First-principles data

Crystal & Space group & Case & Method & Remark & Result & observed \\
\hline
Cl$_4$Zr & No. 13 & - & r²SCAN+rVV10 & doubtful & hole conductivity effective mass (directional harmonic mean) 1.846 m₀ & - \\
Cu$_3$In$_5$ & No. 6 & under biaxial strain of -1% in the (001) plane & DFT-PBEsol & - & V/N 19.6 Å^3/atom & - \\
SSnTe & - & atomically thin sheet, using the MoSTe cell parameters & revPBE+SOC & - & calculated energy gap 0.00 eV & - \\
O$_6$Sn$_2$TiZr & No. 25 & under uniaxial strain of -3% in the [010] direction & MACE-MPA-0 (machine-learned potential) & - & strain energy per atom 4.094 meV atom⁻¹; uniaxial tensile stress (negative in compression) -2.904 GPa & - \\
HfS$_2$ & - & atomically thin sheet & DFT-PBE & - & electron affinity 5.15 eV & - \\
Ge$_4$NiPt$_2$Zr & No. 6 & under uniaxial strain of -2% in the [010] direction & DFT-PBE & - & V/N 17.2 Å^3/atom & - \\
LuS$_4$V & No. 141 & - & PET-OMat-S+D3(BJ) (machine-learned potential) & - & formation energy per atom -1.25 eV/atom & - \\
Ga$_2$In$_2$P$_3$Sb & No. 38 & - & DFT-PBEsol & - & V/N 24.7 Å^3/atom & - \\
NbOSe & Cmmm & - & AM05 & - & V/N 16.4 Å^3/atom & - \\
Pt$_2$SSe$_3$ & No. 6 & Pm ordering, 42% unlike pairs & DFT (LDA) & - & V/N 19.1 Å^3/atom & - \\
GeSi$_3$ & No. 156 & under biaxial strain of -1% in the (10-10) plane & DFT-HSE06 & - & calculated min. direct gap 1.178 eV & - \\
Hf2TaS3Te3 & Cm & - & rev-vdW-DF2 & - & mass density 7.620 g/cm^3; mean nearest-neighbour distance 2.620 angstrom; unit-cell edge length a 19.05 angstrom; unit cell dimension b 3.660 angstrom; c-axis lattice parameter 6.356 angstrom; lattice angle β of the conventional cell 90.00 deg & - \\
CdSiCS & P3m1 & -1.5% uniaxial strain along [0001] & PW91 & - & hole conductivity effective mass (directional harmonic mean) 0.511 m₀ & - \\
Ba$_2$Ge & No. 62 & - & DFT-PBE & - & formation energy per atom -0.49 eV/atom & - \\
NbS$_4$Ti & No. 14 & - & DFT-PBEsol & - & mass density 4.021 g/cm^3; mean nearest-neighbour distance 2.380 angstrom; unit-cell edge length a 6.372 angstrom; unit cell dimension b 6.156 angstrom; c-axis lattice parameter 6.376 angstrom; lattice angle β of the conventional cell 117.3 deg & - \\
ZnO & P42/mnm & +1% biaxial strain in the (001) plane & DFT-PBEsol & - & wavenumber of the lowest-lying optical phonon at the Brillouin zone centre (negative if imaginary) 49.43 1/cm & - \\
GaAs & Pa-3 & on the lattice of InAs & B3LYP & doubtful: the run may have ended in a false, metastable or unconverged electronic or spin state & calculated energy gap 0.53 eV & unstrained GaAs (F-43m): band gap = 1.4 eV (300 K) \\
Al$_2$BaO$_6$Pb & No. 123 & - & DFT-PBE & - & V/N 11.6 Å^3/atom & - \\
CO$_8$Sn$_3$ & No. 160 & - & r²SCAN+D3(BJ)-ATM & - & calculated min. direct gap 0.943 eV & - \\
CdS$_2$Zn & No. 156 & - & revPBE & - & hole conductivity effective mass (directional harmonic mean) 0.543 m₀ & - \\
Mo$_2$N$_3$W & No. 36 & using the Mo$_2$CrN$_3$ cell parameters & DFT-PBEsol & - & mean nearest-neighbour distance 2.104 angstrom; mean distance between the tungsten site and the 6 closest atoms 2.106 angstrom & - \\
Ag$_5$In$_3$O$_4$ & No. 12 & - & DFT-PBE & - & DOS near E$_F$ (about ±0.4 eV) 0.112 states/eV per atom & - \\
MoN$_2$Ti & No. 164 & - & RPBE & - & DOS near E$_F$ (about ±0.2 eV) 0.310 states/eV per atom; Fermi velocity averaged over the Fermi surface 3.535 10⁵ m/s; G$_H$ 203.3 GPa; E$_{VRH}$ 495.4 GPa; elastic modulus C$_{11}$ 499.4 GPa; elastic modulus C$_{12}$ 164.2 GPa & - \\
LaO$_{12}$Sb$_5$ & No. 166 & under biaxial strain of +2.4% in the (0001) plane & DFT-r2SCAN & doubtful & effective mass of electrons 0.94 m₀ & - \\